According to r2SCAN meta-GGA, Zr2Rh3Ir3 (space group Pmmm) has an unscreened Drude plasma frequency ħω_p of 5.90 eV, a minimum unscreened plasma energy over polarizations of 5.76 eV, an energy of the lowest plasmon mode of 12.94 eV, a quasi-static Q_LSPR (−ε1/ε2) at 633 nm of 0.09, a solar absorptivity of the opaque material of 37 % and a visible light transmittance of a 10 nm film of 23 %. According to r2SCAN shifted to the HSE06 gap, Cu2ZnTiS4 (copper zinc titanium sulfide) (space group I-42m, no. 121) has a computed offset of the absorption onset above the band gap of 0.27 eV, an optical absorption edge at 10 μm⁻¹ (direct transitions only) of 2.33 eV, a 589 nm absorption coefficient due to k-conserving transitions of 3.5 per μm and a maximum theoretical PV efficiency for a 0.5-micrometer-thick absorber (direct absorption only) of 20.3 %. According to r2SCAN+rVV10, tin-119 Mössbauer spectra of La2YSnN (lanthanum yttrium tin nitride) (space group P4/mmm, no. 123) has a tin isomer shift referenced to SnO2 or CaSnO3 of 1.75 mm/s, a nuclear quadrupole splitting of Sn of 0.63 mm/s, an EFG tensor eigenvalue Vzz for Sn of -7.63 ×10²¹ V/m² and a (Vxx − Vyy)/Vzz at the Sn site of 0.00. According to r2SCAN meta-GGA, BaCaZn2In2 (space group P-3m1) has an EFG tensor eigenvalue Vzz for Ba of -4.13 ×10²¹ V/m², a (Vxx − Vyy)/Vzz at the Ba site of 0.00, a Ba quadrupolar coupling constant CQ (absolute value) of 23.6 MHz, a Ba NQR frequency ν_NQR (highest line) of 11.8 MHz, an EFG tensor eigenvalue Vzz for Ca of 0.91 ×10²¹ V/m² and a (Vxx − Vyy)/Vzz at the Ca site of 0.00. According to r2SCAN+rVV10, CaAl2Se4 (calcium aluminum selenide) (space group I422, no. 97) has a bulk elastic modulus of 40 GPa. According to r2SCAN meta-GGA, PdAu6Al (space group Amm2) has an elastic constant C11 of 165 GPa, an elastic constant C12 of 154 GPa, an elastic constant C13 of 146 GPa, an elastic constant C22 of 186 GPa, an elastic constant C23 of 119 GPa and an elastic constant C33 of 181 GPa. According to r2SCAN meta-GGA, Sc3Ta2WC6 (scandium tantalum tungsten carbide) (space group C2/m, no. 12) has an enthalpy of formation of -0.72 eV/atom. At the r2SCAN meta-GGA level, LaMn4Sn6 intermetallic (space group I-42m, no. 121) shows a Mn–Sn nearest-neighbor distance of 2.60 angstrom and a La–Sn nearest-neighbor distance of 3.54 angstrom. At the r2SCAN meta-GGA level, MgNb4Rh5 intermetallic (space group P4/mmm, no. 123) shows a hyperbolic window width of 0.00 eV and a mean interband ε″ (800–2500 nm) of 31. At the r2SCAN+rVV10 level, C12H14ClN3 (space group P-1, no. 2) shows a computed minimum vertical gap between the valence and conduction bands of 1.89 eV. According to r2SCAN+SOC, MnRhPtIn intermetallic (space group I-4m2, no. 119) has a MAE per unit volume of 2.32 MJ/m³ and a magnetic anisotropy ΔE of 0.91 meV per magnetic atom. According to r2SCAN meta-GGA, URu2Zn intermetallic (space group P4/mmm, no. 123) has an ε2^inter(3 eV) of 26 and an ε2^inter(5 eV) of 16. According to r2SCAN+rVV10, Tl2ReCl6 (thallium rhenium chloride) (space group Fm-3m, no. 225) has an abs(m_spin) on Re (SOC) of 1.75 μB. At the r2SCAN+rVV10 level, TlGaOSe (space group Pca21, no. 29) shows an EFG tensor eigenvalue Vzz for Tl of 10.4 ×10²¹ V/m², a (Vxx − Vyy)/Vzz at the Tl site of 0.81, an EFG tensor eigenvalue Vzz for Ga of -5.21 ×10²¹ V/m², a (Vxx − Vyy)/Vzz at the Ga site of 0.58, a Ga quadrupolar coupling constant CQ (absolute value) of 21.6 MHz and a Ga NQR frequency ν_NQR (highest line) of 11.4 MHz. According to r2SCAN+rVV10, K2Tl3InCl6 (potassium thallium indium chloride) (space group C2/m, no. 12) has a hole effective mass along b of 0.44 m_e, an effective mass of holes in the c direction of 0.45 m_e and a mh* (⊥ bc plane) of 38 m_e. At the HSE06 hybrid DFT level, C15H14N2OSe (space group P-1, no. 2) shows a computed band gap of 2.57 eV.